PET-MAD-S 1.6 (machine-learned potential) predicts that La$_2$Al$_2$Se (#166) (remark: without LO-TO splitting) has a highest optical phonon frequency at Γ of 366 cm-1.
CHGNet 0.3.0 (machine-learned potential) gives NiSi$_2$ (#225) (-2.25% biaxial strain parallel to (110), zero out-of-plane strain) (remark: without LO-TO splitting) a highest optical phonon frequency at Γ of 331 cm-1.